Calculated properties

Calculations on Ca2 Mn1 O4 (space group I4/mmm, no. 139) with r2SCAN+DMFT at 600 K with no U on the anions, paramagnetic, at long wavelengths yield a static electronic refractive index (DFT+DMFT) of 2.36.
Calculations on NiTaO4 (space group I41md) (double counting: following, bands: r2scan, kelvin: 600, wavelength: 633) with r2SCAN+DMFT at 600 K with a U on the anions, paramagnetic, at long wavelengths yield a static electronic refractive index (DFT+DMFT) of 3.45.
With PBEsol+DMFT at 600 K with no U on the anions, paramagnetic, at long wavelengths, we obtain for Mn1 O6 Pt1 S1 (space group P3̄1c, no. 163) a static electronic refractive index (DFT+DMFT) of 2.46.
With r2SCAN+DMFT at 600 K with no U on the anions, paramagnetic, at long wavelengths, we obtain for As1 Ni1 O3 (space group P3̄1m, no. 162) (double counting: following, bands: r2scan, kelvin: 600, wavelength: 633) a static electronic refractive index (DFT+DMFT) of 2.071.
With r2SCAN+DMFT at 600 K with no U on the anions, paramagnetic, at long wavelengths, we obtain for CrO(PO4) (space group P4/n) a static electronic refractive index (DFT+DMFT) of 2.29.
Calculations on As2 Mn1 O6 (space group P3̄1m, no. 162) with PBEsol+DMFT at 600 K with no U on the anions, paramagnetic, at long wavelengths yield a static electronic refractive index (DFT+DMFT) of 2.02.
With PBEsol+DMFT at 600 K with no U on the anions, paramagnetic, at long wavelengths, we obtain for Co2Mn3O8 (space group Pmn21) a static electronic refractive index (DFT+DMFT) of 2.558.